Calculated properties

monoclinic ZnAuLi₃ in C2/c, in the unit cell of Pd₃AuZn by DFT (LDA) -> density of states within about 0.2 eV of the Fermi level 0.334 states/eV per atom
tetragonal In₂PdIr₂MnTi₂ in P4̄m2, in the unit cell of Ti₂MnIr₂PdAl₂ by DFT-r2SCAN -> density of states within about 0.2 eV of the Fermi level 0.299 states/eV per atom
orthorhombic AgNa₂Cl in Cmcm by GAM -> density of states within about 0.2 eV of the Fermi level 0.169 states/eV per atom
Sc3TiSn2N2 in P3m1, +1.6% biaxial strain in the (0001) plane by DFT-HSE06 -> density of states within about 0.2 eV of the Fermi level 0.332 states/eV per atom, energy relative to the unstrained cell 7.412 meV/atom, mean in-plane stress, positive in tension 4.474 GPa
hexagonal PdTiSc in P6̄2m by r2SCAN+rVV10 -> density of states within about 0.2 eV of the Fermi level 0.774 states/eV per atom
hexagonal SnIn₂O in P6₃/mmc by optPBE-vdW -> density of states within about 0.2 eV of the Fermi level 0.370 states/eV per atom
PtCo3Ni in R3m, -1.5% uniaxial strain along [010] by DFT-PBEsol -> density of states within about 0.2 eV of the Fermi level 1.123 states/eV per atom, spin polarisation near the Fermi level -71.31 %, largest spin moment on one atom 1.795 μB, energy relative to the unstrained cell 3.031 meV/atom, uniaxial stress, positive in tension -5.527 GPa
cubic BiY in Pm3̄m by MS2 -> density of states within about 0.2 eV of the Fermi level 1.064 states/eV per atom
trigonal VNb₂S₂Se₄ in P3m1 by mBEEF -> density of states within about 0.2 eV of the Fermi level 0.649 states/eV per atom, spin polarisation near the Fermi level 11.87 %, largest spin moment on one atom 1.354 μB
monoclinic Zn₆Pd₂Pt in C2/m, (001) biaxial strain, ε = -2.25% by DFT-HSE06 -> density of states within about 0.2 eV of the Fermi level 0.218 states/eV per atom, energy relative to the unstrained cell 4.573 meV/atom, mean in-plane stress, positive in tension -2.127 GPa
monoclinic MoSe₂ in C2/m, in the unit cell of MoTe₂ by rVV10 -> density of states within about 0.2 eV of the Fermi level 0.464 states/eV per atom
tetragonal Bi₂NdO₄Cl in P4/mmm by PBEsol+SOC (remark: doubtful: the average over energy may be far from the value at the Fermi level itself, and can even change the other way) -> density of states within about 0.2 eV of the Fermi level 0.808 states/eV per atom